formula & space group & case & functional & remark & result \\
\hline
4H-SiC & P63mc & F on C's site next to a vacancy of Si, 4H polytype, charge -3, C1 symmetry, atom: the defect's F, with 1 Si as neighbours & r2SCAN & - & Einstein frequency along the stiffest axis (all other atoms fixed) 630 cm⁻¹; second-highest vibrational wavenumber from the single-atom partial Hessian (all other atoms frozen) 298 cm⁻¹; Einstein wavenumber along the softest principal axis (all other atoms fixed) 232 cm⁻¹ \\
wurtzite GaN & - & point defect N$_\text{i}$, charge +1, Cs symmetry, atom: the defect's N, with 1 N and 2 Ga as neighbours & r2SCAN & - & Einstein frequency along the stiffest axis (all other atoms fixed) 1092 cm⁻¹; second-highest vibrational wavenumber from the single-atom partial Hessian (all other atoms frozen) 604 cm⁻¹; Einstein wavenumber along the softest principal axis (all other atoms fixed) 272 cm⁻¹ \\
diamond cubic Si & - & Fe$_\text{i}$–B$_\text{Si}$ complex, charge 0, C3v symmetry, atom: the defect's B, with 4 Si and 1 Fe as neighbours & r2SCAN & further local modes may be missing & Einstein frequency along the stiffest axis (all other atoms fixed) 606 cm⁻¹; second-highest vibrational wavenumber from the single-atom partial Hessian (all other atoms frozen) 498 cm⁻¹; Einstein wavenumber along the softest principal axis (all other atoms fixed) 496 cm⁻¹ \\
beta-Si3N4 & P63/m & O on N's site next to O on N's site, charge 0, C1 symmetry, atom: the defect's O with the shorter distance to its nearest Si, with 2 Si as neighbours & r2SCAN & the structure may be metastable in r2SCAN & Einstein frequency along the stiffest axis (all other atoms fixed) 1023 cm⁻¹; second-highest vibrational wavenumber from the single-atom partial Hessian (all other atoms frozen) 420 cm⁻¹; Einstein wavenumber along the softest principal axis (all other atoms fixed) 351 cm⁻¹ \\
o-HfO$_2$ & Pca2$_1$ & Sc$_\text{Hf}$–C$_\text{O}$ complex, charge -1, at a 3-fold site of O, C1 symmetry, atom: the defect's C, with 1 O, 3 Hf and 1 Sc as neighbours & r2SCAN & the structure may be metastable in r2SCAN & Einstein frequency along the stiffest axis (all other atoms fixed) 724 cm⁻¹; second-highest vibrational wavenumber from the single-atom partial Hessian (all other atoms frozen) 635 cm⁻¹; Einstein wavenumber along the softest principal axis (all other atoms fixed) 480 cm⁻¹ \\
alpha-quartz SiO$_2$ & - & C$_\text{Si}$–C$_\text{O}$ complex, charge 0, C1 symmetry, atom: the defect's C nearest to O, with 2 O and 1 C as neighbours & r2SCAN & - & Einstein frequency along the stiffest axis (all other atoms fixed) 1328 cm⁻¹; second-highest vibrational wavenumber from the single-atom partial Hessian (all other atoms frozen) 1103 cm⁻¹; Einstein wavenumber along the softest principal axis (all other atoms fixed) 567 cm⁻¹ \\
HfZrO4 & Pc & Al on Hf's site next to interstitial H, polar orthorhombic phase, Hf and Zr in alternate (001) planes, charge -2, C1 symmetry, atom: the defect's H, with 1 Zr, 5 O and 2 Hf as neighbours & r2SCAN & - & Einstein frequency along the stiffest axis (all other atoms fixed) 1534 cm⁻¹; second-highest vibrational wavenumber from the single-atom partial Hessian (all other atoms frozen) 1141 cm⁻¹; Einstein wavenumber along the softest principal axis (all other atoms fixed) 1059 cm⁻¹ \\
β-Ga$_2$O$_3$ & C2/m & Zn$_\text{Ga}$–Be$_\text{Ga}$ complex, charge -1, at a 4-fold site of Ga and a 6-fold site of Ga, C1 symmetry, atom: the defect's Be, with 4 O as neighbours & RPBE at r2SCAN's lattice & - & Einstein frequency along the stiffest axis (all other atoms fixed) 667 cm⁻¹ \\
baddeleyite (ZrO$_2$) & - & H$_\text{i}$–Al$_\text{Zr}$ complex, charge -2, C1 symmetry, atom: the defect's H, with 3 Zr and 4 O as neighbours & r2SCAN & - & Einstein frequency along the stiffest axis (all other atoms fixed) 1470 cm⁻¹; second-highest vibrational wavenumber from the single-atom partial Hessian (all other atoms frozen) 1320 cm⁻¹; Einstein wavenumber along the softest principal axis (all other atoms fixed) 881 cm⁻¹ \\
InGaZnO$_4$ & P2/m & point defect Mg$_\text{Zn}$, Ga and Zn ordered in rows, charge 0, Cs symmetry, atom: the defect's Mg, with 5 O as neighbours & HSE06 at r2SCAN's lattice & - & Einstein frequency along the stiffest axis (all other atoms fixed) 403 cm⁻¹ \\
corundum (Al$_2$O$_3$) & - & point defect Si$_\text{Al}$, charge +1, C3 symmetry, atom: the defect's Si, with 6 O as neighbours & RPBE at r2SCAN's lattice & - & Einstein frequency along the stiffest axis (all other atoms fixed) 524 cm⁻¹ \\